Calculated properties

| compound | space group | method | remark | energy of formation [eV per atom] | measured |
|---|---|---|---|---|---|
| In2BiO5 | C2/c | MACE-MPA-0 (machine-learned potential) | - | -1.48 | - |
| BiNiO3 | R3c | r2SCAN | - | -1.13 | - |
| Au2Cu | Cmmm | RPA@r²SCAN | - | -0.04 | - |
| La2Zn3Si | Fmmm | PET-OMAD-S (machine-learned potential) | doubtful: it relaxed to a cell whose proportions differ from the given one's by over 8% | -0.47 | - |
| C4H15B11Br6Si | P-1 | r²SCAN+D3(BJ) | doubtful: the cell isn't fully relaxed | -0.37 | - |
| W3Nb3Pt2 | Pmm2 | LDA | - | -0.21 | - |
| Al2Ga2N2PAs | Cm | LDA | doubtful: it includes the strain energy of another functional's geometry | -0.62 | - |
| Rh2Cu7 | Fmmm | r2SCAN | - | 0.03 | - |
| InBiSe2 | Cm | PBEsol | - | -0.37 | - |
| Ca4Zr3O10 | I4/mmm | N12 | - | -3.06 | - |
| HgF | I4/mmm | rev-vdW-DF2 | - | -1.27 | formation enthalpy = -485 kJ/mol for Hg2F2 (298 K) |
| ScSF | Pmmn | r²SCAN+D3(BJ) | - | -3.06 | - |
| Ta4TiC5 | R-3m | PET-OMat-S (machine-learned potential) | - | -0.71 | - |
| CsRbLi2SnO4 | P-1 | MACE-MPA-0+D3(BJ) (machine-learned potential) | - | -1.87 | - |
| C20H10Br8O4 | P-1 | r²SCAN+D3(BJ) | doubtful: it includes the strain energy of another functional's geometry | -0.18 | - |
| La5As4Bi | I4/mmm | revTPSS | - | -1.47 | - |